First-principles data

Rb3OI (P63/mmc, No. 194), (11-20) surface, 15.4 Å slab by r2SCAN+D4 -> surface energy 0.17 J m⁻²
tetragonal potassium borohydride, (100) surface, 9.3 Å slab by LAK -> E_vac − E_VBM 6.88 eV
Al2TeSeS3 (Cm) by SevenNet-0+D3(BJ) (machine-learned potential) -> highest phonon frequency at q = 0 for the cell used in the calculation 437.1 cm^-1
Cu3PS4 (Pmn21), Cr substituting for Cu (site 1 of 2), 16.7% Cr by SCAN+rVV10 -> computed largest eigenvalue gap in the neighborhood of the Fermi level 0.723 eV, computed HOMO-LUMO gap 0.723 eV